DFT results

Task: estimate the harmonic transition-state theory on optB88-vdW//rev-vdW-DF2 result for the reaction HCOOH* → CHOH* + O* on Ru(0001) precovered with 1.3 dmpd per nm² (1.59 nm² cell, dmpd: 2,4-dimethylpentadienyl) (remark: the same calculation in rev-vdW-DF2 missed its lab check on clean surfaces' barriers; an adsorbed state may be short-lived).
Answer: log10 of the backward rate constant in site⁻¹ s⁻¹ at 300 °C and unit coverages 4.5

Q: What does harmonic transition-state theory on r2SCAN+rVV10//rev-vdW-DF2 give for the elementary step H2* → 2H* on Ir(211) with an O precoverage of 9.1 × 10¹⁴ atoms/cm² (1.09 nm² surface supercell) (remark: the same calculation in rev-vdW-DF2 missed its lab check on clean surfaces' barriers; the layer rearranges into a lower form than its reference; the layer has a lower arrangement that the search missed; the search may have missed a lower arrangement of the layer; the saddle is mainly another motion than the bond's breaking)?
A: The log10 of the backward rate constant in site⁻¹ s⁻¹ at 300 °C and unit coverages is 5.8.

Q: What does harmonic transition-state theory on rev-vdW-DF2 give for breakdown of RhCl(PF3)2 already adsorbed on rhodium (211) into RhCl(PF3)* and PF3* (remark: this method missed its lab check on barriers; it probably has a faster way to split; no saddle, as the path falls straight to the products)?
A: The log10 of the backward rate constant in site⁻¹ s⁻¹ at 300 °C and unit coverages is 6.3 and the base-10 logarithm of the reactive sticking coefficient at 300 °C is 0.0.